{"compound": "1T-PtSe2", "space_group": "P-3m1, #164", "system": "uniaxial strain ε = -2.4% along [1-100]", "method": "r2SCAN+D3(BJ)-ATM", "remark": "doubtful: it relaxed to a cell whose proportions differ from the given one's by over 8%", "total energy per atom referenced to zero strain [meV/atom]": 4.605, "stress along the uniaxial loading direction (positive for tension) [GPa]": -2.843}
{"compound": "VBiMgO5", "space_group": "P2_1/c, #14", "system": "(001) biaxial strain, ε = +2.4%", "method": "GGA-PBEsol", "total energy per atom referenced to zero strain [meV/atom]": 5.897, "average in-plane stress (tensile positive) [GPa]": 2.945}